{"compound": "Ru2PtAg", "space_group": "P3m1", "method": "r2SCAN", "density of states N(E) averaged over approximately EF ± 0.4 eV [states/eV per atom]": 0.666}
{"compound": "In2Al4N5Sb", "space_group": "#156", "system": "(0001) in-plane biaxial strain of +2%, no out-of-plane cell relaxation", "method": "rev-vdW-DF2", "density of states N(E) averaged over approximately EF ± 0.4 eV [states/eV per atom]": 0.121, "mean in-plane stress σ∥ (positive = tensile) [GPa]": 5.693}
{"compound": "Au2Nb3S6Te", "space_group": "#189", "method": "LDA", "density of states N(E) averaged over approximately EF ± 0.4 eV [states/eV per atom]": 0.371}
{"compound": "hexagonal Laves phase HfFe2", "method": "PBE", "density of states N(E) averaged over approximately EF ± 0.4 eV [states/eV per atom]": 0.869, "DOS spin polarization near EF [%]": -8.34, "largest local magnetic moment (spin contribution) [μ_B]": 1.806}
{"compound": "TiIrO4", "space_group": "P21/c", "method": "PBE", "density of states N(E) averaged over approximately EF ± 0.4 eV [states/eV per atom]": 0.388}
{"compound": "NiCuIn2", "space_group": "#12", "method": "r2SCAN", "density of states N(E) averaged over approximately EF ± 0.4 eV [states/eV per atom]": 0.357}
{"compound": "Ca2Si3C", "space_group": "R32", "system": "+1.2% uniaxial strain along [1-100]", "method": "PBE", "density of states N(E) averaged over approximately EF ± 0.4 eV [states/eV per atom]": 0.300, "E(ε) − E(0) [meV per atom]": 0.640, "uniaxial tensile stress (negative in compression) [GPa]": 0.971}
{"compound": "PbPdO2", "space_group": "#74", "method": "AM05", "density of states N(E) averaged over approximately EF ± 0.4 eV [states/eV per atom]": 0.099}
{"compound": "MgAl3B8", "space_group": "#47", "system": "biaxially strained by +3.6% in the (001) plane", "method": "PBEsol", "density of states N(E) averaged over approximately EF ± 0.4 eV [states/eV per atom]": 0.125, "E(ε) − E(0) [meV per atom]": 31.04, "mean in-plane stress σ∥ (positive = tensile) [GPa]": 14.70}
{"compound": "ordered W0.75Mo0.25TiSi2", "space_group": "#6", "method": "rev-vdW-DF2", "density of states N(E) averaged over approximately EF ± 0.4 eV [states/eV per atom]": 0.639}
{"compound": "HfZr2N3", "space_group": "#164", "system": "+2.4% uniaxial deformation along [11-20]", "method": "PBEsol", "density of states N(E) averaged over approximately EF ± 0.4 eV [states/eV per atom]": 0.320, "E(ε) − E(0) [meV per atom]": 7.147, "uniaxial tensile stress (negative in compression) [GPa]": 8.352}
{"compound": "HfZr4WN6", "space_group": "#6", "method": "AM05", "density of states N(E) averaged over approximately EF ± 0.4 eV [states/eV per atom]": 0.332}
{"compound": "Pb3Ge13", "space_group": "#156", "system": "P = 4 GPa", "method": "SCAN", "density of states N(E) averaged over approximately EF ± 0.4 eV [states/eV per atom]": 0.153}
{"compound": "MoReS3Se", "space_group": "Pmm2", "system": "+0.8% uniaxial strain along [010]", "method": "optB88-vdW", "density of states N(E) averaged over approximately EF ± 0.4 eV [states/eV per atom]": 0.441}
{"compound": "β-MoTe2", "method": "r2SCAN+D3(BJ)", "density of states N(E) averaged over approximately EF ± 0.4 eV [states/eV per atom]": 0.300}
{"compound": "MoAs", "space_group": "#194", "method": "SCAN", "density of states N(E) averaged over approximately EF ± 0.4 eV [states/eV per atom]": 0.458}
{"compound": "ZrNb5CN5", "space_group": "P3m1", "method": "LDA", "density of states N(E) averaged over approximately EF ± 0.4 eV [states/eV per atom]": 0.293}
{"compound": "WTi3O8", "space_group": "#21", "method": "PBE", "remark": "doubtful", "density of states N(E) averaged over approximately EF ± 0.4 eV [states/eV per atom]": 0.504, "DOS spin polarization near EF [%]": 49.03}
{"compound": "MoVS4", "space_group": "#164", "system": "+1% uniaxial deformation along [1-100]", "method": "LDA", "density of states N(E) averaged over approximately EF ± 0.4 eV [states/eV per atom]": 0.356, "DOS spin polarization near EF [%]": -9.26, "largest local magnetic moment (spin contribution) [μ_B]": 0.393}
{"compound": "NbWO4", "space_group": "#14", "system": "shear strain of +3% between the [010] and [001] directions", "method": "PBE", "density of states N(E) averaged over approximately EF ± 0.4 eV [states/eV per atom]": 0.934, "E(ε) − E(0) [meV per atom]": 1.424, "τ_shear [GPa]": 1.492}
{"compound": "Hf4Co7Ge6", "space_group": "#229", "method": "PW91", "density of states N(E) averaged over approximately EF ± 0.4 eV [states/eV per atom]": 0.481}
{"compound": "Ti2MoCN2", "space_group": "#164", "system": "+2.4% uniaxial deformation along [1-100]", "method": "WC", "density of states N(E) averaged over approximately EF ± 0.4 eV [states/eV per atom]": 0.414}
{"compound": "HfZrTi2Ge2Si6", "space_group": "C2", "method": "LDA", "density of states N(E) averaged over approximately EF ± 0.4 eV [states/eV per atom]": 0.365}
{"compound": "MgFe3Se4", "space_group": "#115", "system": "NM calculation", "method": "r2SCAN", "density of states N(E) averaged over approximately EF ± 0.4 eV [states/eV per atom]": 0.931}
{"compound": "PbRuO4", "space_group": "#65", "method": "r2SCAN", "density of states N(E) averaged over approximately EF ± 0.4 eV [states/eV per atom]": 0.197, "largest local magnetic moment (spin contribution) [μ_B]": 1.583}
{"compound": "NbSiC2", "space_group": "#156", "system": "+2% uniaxial deformation along [11-20]", "method": "PBE", "density of states N(E) averaged over approximately EF ± 0.4 eV [states/eV per atom]": 0.239}
{"compound": "Hf3ScTi4Si8", "space_group": "#6", "system": "biaxially strained by +1.6% in the (001) plane", "method": "PBE", "density of states N(E) averaged over approximately EF ± 0.4 eV [states/eV per atom]": 0.417}
{"compound": "ordered W0.25Mo0.75Te2", "space_group": "#6", "system": "+2% strain along [010], no Poisson relaxation", "method": "r2SCAN+rVV10", "density of states N(E) averaged over approximately EF ± 0.4 eV [states/eV per atom]": 0.303}
{"compound": "HfCoNiSi2", "space_group": "#119", "method": "PBEsol", "density of states N(E) averaged over approximately EF ± 0.4 eV [states/eV per atom]": 0.670, "relative energy E_rel (reference: P4/nmm ordering) [meV per atom]": 24.97}
{"compound": "Ta2MoCo9", "space_group": "#166", "system": "-0.8% uniaxial deformation along [0001]", "method": "r2SCAN", "density of states N(E) averaged over approximately EF ± 0.4 eV [states/eV per atom]": 0.821}
{"compound": "W2Ni3Si", "space_group": "#194", "system": "-1.5% uniaxial deformation along [0001]", "method": "PBEsol", "density of states N(E) averaged over approximately EF ± 0.4 eV [states/eV per atom]": 0.955}
{"compound": "AlGaNSb", "space_group": "Pc", "method": "PBE+D3", "density of states N(E) averaged over approximately EF ± 0.4 eV [states/eV per atom]": 0.126}